| crystal | system | method | remark | result |
|---|---|---|---|---|
| monoclinic HfO2(001) slab supported on non-crystalline SiO2 | O vacancy (charge 0; 3.4 Å into the monoclinic HfO2 from the interface; nearest its centre are Hf at 1.9 Å, Hf at 2.0 Å and Hf at 2.1 Å) in a stack | PBEsol on HSE06 geometries | atoms' shifts narrowly missed their lab check; one small model of the interface | Hf 4f ΔBE due to the defect (initial state, single atom, r = 1.9 Å from the defect centre) 0.07 eV; Hf 4f ΔBE due to the defect (initial state, single atom, r = 2.0 Å from the defect centre) 0.02 eV; Hf 4f ΔBE due to the defect (initial state, single atom, r = 2.1 Å from the defect centre) -0.32 eV; mean initial-state O 1s core-electron binding energy shift (ΔCEBE) induced by the defect on 2 atoms lying 2.5 Å from its centre 0.16 eV; O 1s ΔBE due to the defect (initial state, single atom, r = 2.6 Å from the defect centre) 0.15 eV; O 1s ΔBE due to the defect (initial state, single atom, r = 2.7 Å from the defect centre) 0.09 eV |
| m-HfO2(010) between two W(110) contacts (5.6 extra O/nm²) | C on O's site (1.5 Å outside the electrode's outer plane; nearest its centre are C at 0.0 Å, W at 2.0 Å and W at 2.1 Å) in a stack | PBEsol on r²SCAN geometries | atoms' shifts narrowly missed their lab check; one small model of the interface | Hf 4f ΔBE due to the defect (initial state, single atom, r = 3.6 Å from the defect centre) -0.14 eV; O 1s ΔBE due to the defect (initial state, single atom, r = 3.7 Å from the defect centre) -0.10 eV |